Calculations on In(Si) in c-silicon (charge 0, spin 1/2, about Cs symmetry, nucleus: Si with 4 Si at 2.35 to 2.36 Å, 3.72 Å from the atom with the most spin) with PBEsol on HSE06 geometries (remark: the cell is far too small for this state; the isotropic part lacks core polarization) yield an isotropic HFCC of ²⁹Si of -4.25 MHz and an anisotropic ²⁹Si hyperfine constant b (A∥ = a + 2b) of -2.89 MHz.
Calculations on a Si atom (bonded to 3 H and N; one of 2 alike) of intact adsorbed trisilylamine on amorphous InGaZnO4 surface at a coverage of 6.9 OH per nm² (θ = 0.86 nm⁻²) with HSE06 ΔSCF on r2SCAN+rVV10 geometries (remark: not checked against measurements; one small patch, and a learned potential made the glass; the surface is metastable, as it has a lower form; at best metastable, as a reacted form is lower) yield a Si 2p3/2 binding energy shift relative to Si bonded to 3 H and N in gas-phase SiH3(NSi2H6) of -1.24 eV.
With ωB97M-V with measured sublimation enthalpies, we obtain for the reaction Ru(Me-amd)2(CO)2(g) → Ru(s) + 2 CH3NC(CH3)NCH2(g) + 2 CO(g) + H2(g) (Me-amd: N,N'-dimethylacetamidinate) (remark: this method missed its lab check) a ΔH_298K for the reaction of 3.10 eV.
Calculations on a slab model of the orthorhombic Pca21 HfO2 (101) surface (free-standing, 4 cation layers) (polar direction c, 36 Å² surface cell with 1 F⁻ attached to the positive face and 1 O exchanged for F on the negative face) with HSE06 on r2SCAN+rVV10 geometries (remark: not checked against measurements; the k-mesh can miss a band edge) yield an electron affinity of the P+ face measured from the bulk EC of 1.98 eV and a depth of the bulk conduction band minimum below the vacuum level of the negative polar face of 2.68 eV.
Calculations on RuO4 adsorbed on a full inhibitor layer of butyl(dimethylamino)dimethylsilane (bound by SiMe2(nBu)(NMe2) + H* → SiC6H15* + C2H7N; 2.1 per nm²), less one molecule per cell, on a-SiO2 with a surface OH coverage of 4.1 per nm² (supercell area of 1.45 nm²) with transition-state theory on r2SCAN+rVV10 (remark: not checked against measurements; one patch of a glass that a learned potential made; the slab has a lower form; with estimated vibrations) yield an Arrhenius E_des for intact molecular desorption at 250 °C of 0.44 eV, a log10(A_des / s⁻¹) for molecular desorption at 250 °C of 15.4, a decadic logarithm of the molecular desorption rate constant in s⁻¹ at 150 °C of 10.2, a decadic logarithm of the molecular desorption rate constant in s⁻¹ at 250 °C of 11.2 and a decadic logarithm of the molecular desorption rate constant in s⁻¹ at 350 °C of 11.9.
With CCSD(T)//PBE0-D3(BJ), we obtain for the gas-phase reaction SnHCl3 → SnCl3 + H a bond dissociation enthalpy at 298 K of 296.7 kJ mol⁻¹.